{"compound": "strontia (SrO)", "space_group": "P6₃/mmc", "method": "DFT (PBEsol)", "Γ-point frequency of the computational cell's topmost phonon branch [1/cm]": 469.4}
{"compound": "PtS₆Se₂", "space_group": "C2/m", "method": "rev-vdW-DF2", "Γ-point frequency of the computational cell's topmost phonon branch [1/cm]": 334.0}
{"compound": "AlGaIn₂S₄", "space_group": "C2", "method": "PET-OMat-S+D3(BJ) (machine-learned potential)", "Γ-point frequency of the computational cell's topmost phonon branch [1/cm]": 453.4, "mixing enthalpy with respect to P1̄ InAlS₂ and P1̄ InGaS₂ [meV atom⁻¹]": 1.407}
{"compound": "As₂Ba₃Cs₄Sb₂Sr", "space_group": "Fmm2", "method": "DFT (r2SCAN)", "Γ-point frequency of the computational cell's topmost phonon branch [1/cm]": 131.8, "mixing enthalpy with respect to P4mm Cs₂Sr₂AsSb and P4mm Cs₂Ba₂AsSb [meV atom⁻¹]": 3.059}